{"compound": "gaseous Cu(N2)", "system": "name: (dinitrogen)copper", "method": "ωB97M-V//ωB97X-D3(BJ)", "change in the cation's energy on relaxing from the neutral's geometry [eV]": -0.92, "change in the anion's energy on relaxing from the neutral's geometry [eV]": -0.07}
{"compound": "monoclinic HfO2", "space_group": "P21/c", "system": "Ag on Hf's site, net spin 1 μB at charge +2 and 0 μB at charge +1, in a metastable form at charge +1", "method": "HISS", "remark": "the host also self-traps holes; such values missed their lab check", "vertical photoionization energy (hole release from charge +2) [eV]": 2.06}
{"compound": "non-crystalline Al₂O₃ with 7.2 surface OH groups per square nanometer", "system": "reaction Mo(C6H6)2 → Mo(C6H6)* + C6H6 at a full inhibitor layer of acetic acid (bound by AcOH + OH* → C2H3O2* + H2O; 5.4 per nm²), surface cell area 1.11 nm²", "method": "HSE06-D3(BJ)//r²SCAN+rVV10", "remark": "not checked against measurements; a structure isn't fully relaxed; one patch of a glass that a learned potential made; the reference layer relaxed to a lower form; the separated products may be too high; the slab has a lower form", "reaction energy (from the separated reactants to the separated products) [eV]": 3.50}
{"compound": "indium gallium oxide (amorphous, 3 In per 1 Ga)", "system": "O atom (bonded to 3 In at 2.05 to 2.08 Å), pristine structure from quench run 3", "method": "HSE06 on r²SCAN geometries", "remark": "such values missed their lab check; a learned potential made the glass", "quadrupole coupling C_Q of ¹⁷O [MHz]": 5.42}
{"compound": "anatase TiO₂:Zr (1 Zr_Ti per 8 f.u.)", "system": "coherent (101) film at 0% biaxial strain, one P4̄2m domain, with a, b, c as in ideal anatase, 0 K, strain held constant", "method": "PBEsol", "remark": "the same calculation in r2SCAN+rVV10 missed its lab check", "mean static permittivity": 71.7, "static permittivity normal to the film": 85.2, "static permittivity along a": 93.9, "static permittivity along b": 94.0, "static permittivity along c": 27.2}
{"compound": "a-SiO₂ on a-InGaZnO₄", "system": "O atom (bonded to 1 Si at 1.67 Å, 1 Ga at 2.04 Å and 1 In at 2.19 Å; 0.8 Å into the amorphous InGaZnO4 from the interface) in a stack", "method": "r²SCAN ΔSCF on HSE06 geometries", "remark": "atoms' shifts narrowly missed their lab check; one small model of the interface", "core-level O 1s binding-energy shift (relative to the mean line inside the amorphous InGaZnO4) [eV]": 0.61}
{"compound": "decomposition of adsorbed HN(CH₃)₂ to adsorbed N(CH₃)₂ and adsorbed H on the silicon-terminated (101̄1) face of hexagonal MoSi₂", "method": "RPBE//rev-vdW-DF2", "remark": "not checked against measurements", "reaction energy (each species adsorbed separately) [eV]": -0.13}
{"compound": "InP", "space_group": "F4̄3m", "system": "stretched equally in all directions within (111), thickness unconstrained", "method": "HSE06 on r²SCAN geometries", "remark": "not checked against measurements", "ideal biaxial strength (estimated at r2SCAN's peak strain) [GPa]": 12.6}
{"compound": "Si(100)-(2×1)-H phase with all dimers doubly occupied as H–Si–Si–H", "system": "band of the rock of CH3 bonded to C (mixed with the rock of CH2 bonded to two C; rock of CH2 bonded to C and Si; the 3rd highest in wavenumber of 3 such; one mode per cell) at the reacting site after the step Si-H* + Si(nPr)Cl3 → Si-Si(nPr)Cl2* + HCl, 1.2 nm² surface cell", "method": "PBEsol", "remark": "not checked against measurements; the product may have lower forms", "infrared intensity (per cell, field normal to the surface) [km/mol]": 0.4}
{"compound": "substitutional F at the Si site 2.6 Å below the Si/Ti-terminated Ti₅Si₃(0001) surface", "system": "optimized geometry has F off its nominal site", "method": "rev-vdW-DF2", "remark": "this method missed its lab check on pure metals", "substitution energy (F taken from gaseous HF minus ½ H2, Si returned to solid Si) [eV]": 2.07}
{"compound": "InGaZnO₄", "space_group": "P2/m", "system": "complex formed by a N-on-O substitution and an Al-on-Ga substitution, Ga and Zn ordered in rows, charge +2, spin 1/2, on the O site with 2 Ga and 2 Zn at a mean 1.99 Å, about Cs symmetry, nucleus: Al with 4 O at 1.76 to 2.04 Å and 1 N at 1.85 Å, part of the defect, 1.85 Å from the atom with the most spin", "method": "DD-PBE0 on HSE06 geometries", "remark": "the sign means little, as η is near 1", "quadrupole coupling eQVzz/h of ²⁷Al [MHz]": 6.81}
{"compound": "Si₂N₂O", "space_group": "Cmc2₁", "system": "Tiᵢ diffusion, path: the lowest for long-range travel along one line, charge +2", "method": "HSE06", "remark": "not checked against measurements", "migration barrier [eV]": 0.86}